First-principles data

Within r2SCAN meta-GGA, Sc2Mn4Ni3C3 (space group C2/c, No. 15) is found to have a minimum manganese–carbon bond distance d_min of 1.94 Å, a minimum scandium–carbon bond distance d_min of 2.26 Å and a minimum manganese–nickel bond distance d_min of 2.51 Å.
Within r2SCAN meta-GGA, Ac2O2(SO4) (space group C2/c, No. 15) is found to have a minimum sulfur–oxygen bond distance d_min of 1.48 Å and a minimum actinium–oxygen bond distance d_min of 2.48 Å.
Within r2SCAN+rVV10, Ba2Mg3AgBi4 (space group P-4m2) is found to have a minimum magnesium–bismuth bond distance d_min of 2.85 Å, a minimum silver–bismuth bond distance d_min of 2.99 Å and a minimum barium–bismuth bond distance d_min of 3.81 Å.
Within r2SCAN meta-GGA, Au5Ga (space group Cmmm, No. 65) is found to have a minimum gold–gallium bond distance d_min of 2.82 Å and a distance between nearest gold atoms of 2.86 Å.
V3CrIr4 (space group Cmmm) was studied in r2SCAN meta-GGA, where its minimum vanadium–iridium bond distance d_min equals 2.57 Å and its minimum vanadium–chromium bond distance d_min equals 2.62 Å.
Within r2SCAN meta-GGA, SrPd2In2 (space group I4/mmm, No. 139) is found to have a minimum palladium–indium bond distance d_min of 2.64 Å and a minimum strontium–palladium bond distance d_min of 3.45 Å.
Within r2SCAN meta-GGA, BaLa2ScO5 (space group Immm, No. 71) is found to have a minimum scandium–oxygen bond distance d_min of 2.02 Å, a minimum lanthanum–oxygen bond distance d_min of 2.39 Å and a minimum barium–oxygen bond distance d_min of 3.05 Å.
Within r2SCAN meta-GGA, Hf2ZnAs (space group P2_1/m, No. 11) is found to have a minimum zinc–arsenic bond distance d_min of 2.52 Å, a minimum hafnium–zinc bond distance d_min of 2.68 Å and a minimum hafnium–arsenic bond distance d_min of 2.72 Å.
MgFe3O(PO4)3 (space group P2_1/m, No. 11) was studied in r2SCAN+U, where its minimum phosphorus–oxygen bond distance d_min equals 1.51 Å, its minimum iron–oxygen bond distance d_min equals 1.86 Å and its minimum magnesium–oxygen bond distance d_min equals 2.04 Å.
Within r2SCAN+rVV10, KAg2RhCl6 (space group R-3) is found to have a minimum rhodium–chlorine bond distance d_min of 2.35 Å, a minimum silver–chlorine bond distance d_min of 2.65 Å and a minimum potassium–chlorine bond distance d_min of 3.09 Å.
Y2Ag3 (space group I4/mmm, No. 139) was studied in r2SCAN meta-GGA, where its distance between nearest silver atoms equals 2.96 Å and its minimum yttrium–silver bond distance d_min equals 3.06 Å.
Ba2Pd5Bi3 (space group Ibam, No. 72) was studied in r2SCAN+rVV10, where its minimum palladium–bismuth bond distance d_min equals 2.71 Å and its minimum barium–palladium bond distance d_min equals 3.39 Å.
Within r2SCAN+rVV10, SrHfTe3 (space group C2/m, No. 12) is found to have a minimum hafnium–tellurium bond distance d_min of 2.91 Å and a minimum strontium–tellurium bond distance d_min of 3.23 Å.
C19H12ClN5O2S (space group P-1, No. 2) was studied in r2SCAN+rVV10, where its minimum carbon–hydrogen bond distance d_min equals 1.08 Å, its minimum carbon–nitrogen bond distance d_min equals 1.29 Å, its minimum carbon–oxygen bond distance d_min equals 1.36 Å, its distance between nearest carbon atoms equals 1.37 Å, its minimum carbon–sulfur bond distance d_min equals 1.72 Å and its minimum carbon–chlorine bond distance d_min equals 1.74 Å.
Within r2SCAN meta-GGA, ScCu2As2 (space group P-3m1) is found to have a minimum copper–arsenic bond distance d_min of 2.40 Å and a minimum scandium–arsenic bond distance d_min of 2.76 Å.
BaPdAgSb2 (space group I-4m2, No. 119) was studied in r2SCAN+rVV10, where its minimum silver–antimony bond distance d_min equals 2.75 Å, its minimum palladium–antimony bond distance d_min equals 2.75 Å and its minimum barium–antimony bond distance d_min equals 3.65 Å.